First-principles data

Within MACE-MPA-0 (machine-learned potential), the (010) tantalum pentoxide surface (Pmmn, No. 59) (6.6 Å film) (remark: doubtful) is found to have an E_surf of 0.7 J/m^2. Within DFT (LDA), the (10-10) surface of wurtzite GaN (P63mc) (11.2 Å film) (remark: doubtful: it includes the strain energy of another functional's geometry) is found to have an E_surf of 1.8 J/m^2. the (110) CuSn4 surface (Ccce, No. 68) (11.1 Å film) was studied in DFT (LDA) (remark: doubtful: it includes the strain energy of another functional's geometry), where its E_surf equals 0.6 J/m^2. the (001) Ruddlesden-Popper Ba2ZrO4 surface (I4/mmm, No. 139) (20.2 Å film) was studied in MACE-MPA-0 (machine-learned potential), where its E_surf equals 0.6 J/m^2.